* nitrogen vacancy with an added chlorine atom near the interface of Si₃N₄ deposited on the polar faces of Al₀.₂₅Ga₀.₇₅N, 1.2 Å into a-Si₃N₄ from interface 1, where Si₃N₄ meets the metal-polar (0001) face of Al₀.₂₅Ga₀.₇₅N: DFT (r2SCAN) (remark: one site in one model; includes a wider rearrangement of the stack; not checked against measurements) binding energy of Cl relative to a free Cl atom (positive if bound), charge state 0 before and after binding 1.54 eV, Cl binding energy E_b (free-atom reference, positive if bound, E_F at the Al₀.₂₅Ga₀.₇₅N CBM) 1.20 eV